Simulation summary

crystal & space group & system & theory & remark & result \\
\hline
monoclinic In$_{2}$Au$_{2}$SeS$_{3}$ & Cm, no. 8 & - & DFT-r2SCAN & - & average volume per atom 27 Å³ per atom \\
cubic Na$_{3}$TeF & Pm$\bar{3}$m, no. 221 & -2.4% biaxial strain parallel to (001) & WC & - & average volume per atom 20 Å³ per atom \\
In5P4Sb & Cm & - & r2SCAN+D3(BJ) & - & electron effective mass 0.06 m_0 \\
cubic Ni$_{4}$N & Pm$\bar{3}$m, no. 221 & -2.4% biaxial strain parallel to (001) & OFR2 & - & average DOS within approximately ±0.2 eV of the Fermi level 1.513 states/eV per atom; spin polarization ratio near the Fermi energy -39.52 %; highest spin magnetic moment among all atomic sites 0.649 μ_B; E(ε) − E(0) 17.34 meV per atom; mean in-plane stress (negative in compression) -12.37 GPa \\
monoclinic Zn$_{2}$CdMgBa$_{2}$Se$_{6}$ & C2/m, no. 12 & -1.6% biaxial strain parallel to (010) & optB88-vdW & - & calculated E$_{g}$^dir 1.811 eV \\
trigonal In$_{2}$LaGe$_{2}$ & P$\bar{3}$m1, no. 164 & - & BEEF-vdW & - & average DOS within approximately ±0.2 eV of the Fermi level 0.408 states/eV per atom \\
cubic NiAgScMg & F$\bar{4}$3m, no. 216 & - & DFT (LDA) & - & average DOS within approximately ±0.2 eV of the Fermi level 0.714 states/eV per atom; mean Fermi speed 5.232 10⁵ m/s \\
orthorhombic TiLuNO$_{2}$ & I2$_{1}$2$_{1}$2$_{1}$, no. 24 & - & MACE-MPA-0 (machine-learned potential) & without LO-TO splitting & highest-frequency Γ mode without LO–TO splitting 773 cm^-1 \\